First-principles data

| formula | symmetry | case | theory | remark | result |
|---|---|---|---|---|---|
| the reaction Ta(CH3)(NH)Cl* → Ta(CH3)(NH)* + Cl* on N-terminated ε-TaN(10-11) | - | - | harmonic transition-state theory on optB88-vdW//rev-vdW-DF2 | the same calculation in rev-vdW-DF2 missed its lab check on barriers; an earlier saddle may be higher | 200 °C forward rate constant, log10(k/s⁻¹) 3.8; 300 °C forward rate constant, log10(k/s⁻¹) 5.4; 400 °C forward rate constant, log10(k/s⁻¹) 6.6; base-10 logarithm of the per-site reverse rate constant in s⁻¹ at 300 °C and unit coverages 6.6 |
| the reaction CH3OH* → CH2OH* + H* on Ir(111) precovered with 2.9 PF3 per nm² | - | 1.03 nm² cell | r2SCAN+rVV10//rev-vdW-DF2 | the same calculation in rev-vdW-DF2 missed its lab check on clean surfaces' barriers; any barrier to entering the layer is left out | transition-state energy relative to the gas-phase reactant -0.15 eV |
| a-Ga-Zn-O (cation ratio Ga:Zn = 1:1) | - | O atom (bonded to 2 Ga and 2 Zn; 3.87 Å from the defect) at interstitial H (charge +1; as a hydroxyl; nearest metals Zn at 2.4 Å, Ga at 2.4 Å, Zn at 2.4 Å, Ga at 2.6 Å and Zn at 3.0 Å) | DFT (r2SCAN) | not checked against measurements; a learned potential made the glass; without the cell's charged background, about 0.2 eV higher per unit of positive charge; with the core hole its sign may differ | initial-state O 1s core-level binding energy shift relative to the O average in the defect-free film 0.32 eV; initial-state chemical shift of the O 1s XPS binding energy from the same atom's defect-free value 0.17 eV |
| gaseous Zn(dmp)2⁺ | - | doublet, cation of: bis(3-dimethylaminopropyl)zinc | ωB97X-D3(BJ) | - | Hirshfeld charge on Zn 0.45 e; least positive Hirshfeld charge on one 3-dimethylaminopropyl ligand 0.08 e; most positive Hirshfeld charge on one 3-dimethylaminopropyl ligand 0.47 e; unpaired spin population on zinc from Hirshfeld analysis 0.10; lowest Hirshfeld spin population on one 3-dimethylaminopropyl ligand 0.08; highest Hirshfeld spin population on one 3-dimethylaminopropyl ligand 0.82 |
| β-Si3N4 | P63/m | Si on N's site next to interstitial H, on the N site with 3 Si neighbours at a mean 1.74 Å, net spin 0 μB at charge +2 and 1 μB at charge +1, in a metastable form at charge +2 | DD-r2SCAN | one charge is never the lowest (negative U); the pair isn't bound at some charges; such barriers missed their lab check, and real ones can be far lower | Marcus barrier height for electron trapping at the defect with charge +2 1.81 eV; height of the crossing point above the initial-state minimum in the configuration coordinate diagram, hole capture at q = +1 0.07 eV; Marcus barrier height for hole trapping at the defect with charge +1 0.01 eV |
| SiBr3N(CH3)2 adsorbed on Si-terminated ZrSi2(021) (axes c < a < b) | - | - | detailed balance with unit sticking on optB88-vdW//rev-vdW-DF2 | the same calculation in rev-vdW-DF2 missed its lab check on binding energies | log10 of the desorption rate constant in s⁻¹ at 200 °C 9.2; log10 of the desorption rate constant in s⁻¹ at 300 °C 10.7; log10 of the desorption rate constant in s⁻¹ at 400 °C 11.7 |
| Ta₂N | #162 | sodium diffusing by the vacancy mechanism, substitutional on the Ta site, paired with V_Ta | RPBE on r2SCAN geometries | not checked against measurements; activation energies built on it missed their lab check | migration barrier within the (001) plane 3.91 eV; upper-bound activation energy for migration in three dimensions 4.37 eV; highest transition-state energy among the impurity hops, referenced to the ground-state impurity–vacancy complex 1.53 eV |
| Mn_3 cluster on 1L-MoSe₂ | - | most favorable stacked or standing-up configuration | r2SCAN+rVV10 | - | min. d(Mn–Mn), intracluster 2.61 Å; nearest-neighbor distance to a surface Se atom 2.41 Å; cluster charge by Bader (QTAIM) partitioning 1.25 e; Hirshfeld-partitioned net spin moment on the supported cluster 3.7 μB; cluster–support adhesion energy, E_adh (gas-phase cluster fixed in the adsorbed geometry as reference, positive for binding) 2.43 eV |
| Zn diffusion along the coincidence interface of Cu(111) with Ru(0001) | - | matched at 13:12 surface cells, rotated by 16.1°, Ru strained by -2.7% and -2.7% | DFT (r2SCAN) | this method missed its lab check; an idealized interface | segregation energy referenced to the solute's lowest-energy site in bulk Cu (negative values favor segregation) -0.13 eV |
| the transition state in the aqueous cleavage of the Si-C bond of Si(OSiH3)(OH)2-CH3 (a cluster model of a low-k organosilicate) by H3PO4 | - | 3 further explicit waters, etchant at 1 mol/L, direct path with no adduct; at this point: Si-O forms, Si-C breaks and 3 H transfers | B3LYP-D4/C-PCM | - | d(Si–C) for the bond to the leaving group 2.125 Å; imaginary-mode frequency νi (magnitude) 1359 1/cm; length of the forming Si–O bond 1.825 Å; ∠(forming bond, bond to LG) 179 degrees |
| In-Ga-Zn oxide (amorphous, 1:1:2 metal atomic ratio) | - | Zn atom (bonded to 3 O and 1 H; to 4 O without the defect; 1.81 Å from the defect) at interstitial H (charge -1; as H on metal; nearest metals Zn at 1.7 Å, Zn at 1.8 Å, Zn at 2.8 Å, Zn at 3.0 Å and In at 3.0 Å) | HSE06 on r2SCAN geometries | such values missed their lab check; a learned potential made the glass; usually not the lowest form at this charge | ⁶⁷Zn quadrupole coupling constant (C_Q) 17.5 MHz |
| cubic Sc₂O₃ | #206 | V_{O}, spin-polarized, total moment 0 μB at charge state 0 and 1 μB at charge state -1 | DD-r2SCAN + one-dimensional multiphonon theory with HSE06 coupling | such values missed their lab check badly, and real capture can be far faster | direct nonradiative multiphonon electron capture cross section at T = 300 K, initial charge state 0 3.8e-14 cm² |
| As2Se3 | C2/m | interstitial Au | G₀W₀@r2SCAN + r2SCAN+rVV10 relaxation energies | a lower state may be missing; spin-orbit coupling matters here, and is left out; less sure for a partly filled d or f shell; not converged with the cell's size; not checked against measurements | (+1/-1) CTL above the VBM 0.63 eV |
| CuCl(110) | - | ligand transfer Cl* + Hhfac → hfac* + HCl, which hands hfac to a top Cu atom (originally bonded to 3 Cl), surface unit cell of 1.60 nm² | HSE06-D3(BJ)//r2SCAN+rVV10 | not checked against measurements; the whole slab distorted, so it may not be the real surface | adsorption energy E_ads prior to reaction, with negative values for exothermic adsorption -0.70 eV; energy change of reaction at infinite separation of reactants and products, using the lowest-energy form of the surface found 1.02 eV |
| amorphous In-Ga-Zn oxide (In:Ga:Zn = 2:3:1) | - | O atom (bonded to 3 In at 2.12 to 2.16 Å), defect-free, quenched sample 8 | r2SCAN with semicore states | such values missed their lab check; a learned potential made the glass | C_Q(¹⁷O) 5.28 MHz |
| the reactant complex of the gas-phase ligand exchange TaH3Cl2 + AlH3 → TaH4Cl + AlH2Cl | - | singlet | PW6B95-D3(BJ)//ωB97X-D3(BJ) | not checked against measurements | enthalpy change from the free reactants at 298 K -158.5 kJ mol⁻¹ |